DFT results

orthorhombic Sr$_2$PdSn in No. 38 / r2SCAN / ΔH$_f$ -0.67 eV per atom
trigonal ZrTi$_3$C$_2$Se$_2$ in No. 156 / r2SCAN / ΔH$_f$ -1.24 eV per atom
Co2Pt4CuAu in P4mm / r2SCAN / ΔH$_f$ -0.10 eV per atom
RbSb4F13 in I4/m / r²SCAN+rVV10 / ΔH$_f$ -2.55 eV per atom
tetragonal LaYZr$_2$ in No. 99 / r2SCAN / ΔH$_f$ 0.15 eV per atom
langbeinite-type K$_2$Zn$_2$Be$_3$F$_{12}$ / r2SCAN / ΔH$_f$ -3.15 eV per atom
Hf2Pt9Sb in P4/mmm / r2SCAN / ΔH$_f$ -0.81 eV per atom
triclinic Cu$_3$Nb$_{14}$S$_{24}$ in No. 1 / r2SCAN / ΔH$_f$ -1.23 eV per atom